Simulation summary

a hydrogen-like model (on r2SCAN's band mass) gives an O monovacancy in monoclinic HgTiO₃ (No. 12) (remark: a hydrogen-like estimate) a depth of the defect donor level from the conduction band edge (HSE06 hybrid functional) of 0.02 eV and a HSE06-calculated depth of the deepest anion vacancy defect level, measured from the nearer of the VBM and CBM of 0.07 eV.
r2SCAN+rVV10 predicts that Zn2Ni(BF4)2F6 (P-3) has a net spin moment of 0.0 Bohr magnetons per atom.